Computed values

With r²SCAN+rVV10, we obtain for the reaction P-O + CH3OH → P-OCH3 + H-O of one molecule with one P-O bond in borophosphosilicate glass (Si₂₈B₆P₄O₇₅, B:P:Si = 3:2:14) (at one 1.58 Å bond picked for a low transition state, with the attacked P bonded to 4 O, and the leaving O to 1 P and 1 Si at an angle of 137° to the bond, before the molecule comes) (remark: the glass is a bond-switching model) a QTAIM charge of the attacked P center of 3.76 e and an atoms-in-molecules (AIM) net charge of the leaving oxygen of -1.59 e. With r²SCAN+rVV10, we obtain for the reaction P-O + HBr → P-Br + H-O of one molecule with one P-O bond in PSG with a 1:8 P:Si atomic ratio (modeled as Si₃₂P₄O₇₄) (transition-state structure at a typical bond of length 1.55 Å, where the P under attack has 4 O neighbors and the departing O has 1 P and 1 Si, at 152° to the bond) (remark: the glass is a bond-switching model) a QTAIM charge of the attacked P center of 3.18 e, an atoms-in-molecules (AIM) net charge of the leaving oxygen of -1.44 e, an atoms-in-molecules (AIM) net charge of the molecule's bromine of -0.35 e and an AIM charge on the hydrogen atom being transferred of 0.68 e.